Calculated properties

At the r²SCAN level, an In atom (neighbours O at 2.03, 2.05, 2.06, 2.17 and 2.37 Å; nearest metal Zn at 3.23 Å; 3.92 Å from the defect) at an O vacancy (charge +1; the missing O was bonded to 1 In, 1 Ga and 2 Zn; nearest metals Zn at 2.2 Å, Ga at 2.3 Å, In at 2.5 Å, Zn at 2.7 Å and Zn at 2.9 Å) in a-InGaZnO (In:Ga:Zn = 1:1:2) (remark: not checked against measurements; a learned potential made the glass; this method's Ga and In couplings were 30 to 70% too small in two measured radicals; the isotropic part lacks core polarization; this form is never the stable one in HSE06) shows an isotropic ¹¹⁵In hyperfine coupling of 73.5 MHz, a principal ¹¹⁵In hyperfine value (smallest in size) of 72.4 MHz, a principal ¹¹⁵In hyperfine value (middle in size) of 72.9 MHz and a principal ¹¹⁵In hyperfine value (largest in size) of 75.0 MHz.

At the r2SCAN+rVV10 level, the ligand transfer F* + TiCl4 → Cl* + TiFCl3, which hands Cl to a top Hf atom (originally bonded to 6 F) on HfF4(100) (1.52 nm² cell) (remark: the saddle may be that of another motion) shows a Bader charge of the reacting Hf atom at the transition state of 2.85 e, a Bader charge of the reacting F atom at the transition state of -0.73 e, a Bader charge of the reacting Ti atom at the transition state of 2.12 e and a Bader charge of the reacting Cl atom at the transition state of -0.59 e.

According to HSE06-D3(BJ)//r2SCAN+rVV10, the reaction Zn(hfac)2* → Zn(hfac)2(g) at the added Zn atom (originally bonded to 5 F) on (110) surface of ZnF2 with one extra ZnF2 unit (1.65 nm² cell) (remark: not checked against measurements; a structure isn't fully relaxed) has a desorption energy of the etch product of 2.01 eV.

At the rev-vdW-DF2 level, an ordered monolayer of the thiol C6H6S (R-SH → RS* + ½ H2, R = phenyl) on pristine Pt(111) (3.75 molecules per nm², 1 per cell) (remark: not checked against measurements) shows a reaction energy per molecule (from the uncoated surface and the gas, negative if favourable) of -1.79 eV, a reaction energy per area (from the uncoated surface and the gas, negative if favourable) of -6.7 eV/nm² and a work function of the uncoated surface of 5.98 eV.

At the B2GP-PLYP-D3(BJ)//ωB97X-D3(BJ) level, gaseous SnF3(NH2) (name: amidotrifluorotin) (remark: not checked against measurements) shows a vertical ionization energy of 11.53 eV, an adiabatic ionization energy of 10.46 eV, a vertical electron affinity of 0.72 eV, an adiabatic electron affinity of 1.74 eV and an anion vertical detachment energy of 3.30 eV.

According to r2SCAN+rVV10, an m-ZrO2 (011) slab in vacuum (P21/c, 8 cation layers) (with 3 × (O added as a peroxide) on each face per 38 Å² cell) (remark: not checked against measurements) has a mean cation Bader charge in cation layer 1 (counted from the surface, mean of both faces) of 2.61 e, a mean cation Bader charge in cation layer 2 (counted from the surface, mean of both faces) of 2.64 e, a mean cation Bader charge in cation layer 3 (counted from the surface, mean of both faces) of 2.68 e and a mean cation Bader charge in cation layer 4 (counted from the surface, mean of both faces) of 2.67 e.

According to HSE06 on r2SCAN geometries, an In atom (neighbours O at 2.08, 2.15, 2.17, 2.19, 2.21 and 2.28 Å; nearest metal Ga at 3.00 Å; 4.9 Å from the defect) at an O vacancy (charge +1; the missing O was bonded to 1 In, 1 Ga and 1 Zn; nearest metals Ga at 1.9 Å, In at 2.1 Å, Zn at 2.1 Å, Zn at 3.4 Å and Ga at 3.5 Å) in amorphous In-Ga-Zn oxide (In:Ga:Zn = 1:2:1) (remark: a learned potential made the glass; this form is never the stable one in HSE06) has a net s spin on the atom (in its PAW sphere) of 0.004 electrons, a net p spin on the atom (in its PAW sphere) of 0.003 electrons and a net d spin on the atom (in its PAW sphere) of 0.002 electrons.

At the HSE06 (partly with r2SCAN force constants) + T-matrix and Boltzmann transport level, As replacing Al (AsAl) in sapphire (Al2O3) (charge -2, As relaxed off the site, no free-carrier scattering, 1e20 defects/cm³) (remark: the same calculation in r2SCAN missed its lab check on dopants that give free carriers) shows a mean phonon-defect scattering rate from the mass change alone (2 THz) of 0.27 ns⁻¹, a mean phonon-defect scattering rate from the mass change alone (3 THz) of 1.9 ns⁻¹, a mean phonon-defect scattering rate from the mass change alone (4 THz) of 9.8 ns⁻¹, a mean phonon-defect scattering rate from the mass change alone (6 THz) of 160 ns⁻¹, a mean phonon-defect scattering rate from the mass change alone (8 THz) of 84 ns⁻¹ and a mean phonon-defect scattering rate from the mass change alone (12 THz) of 38 ns⁻¹.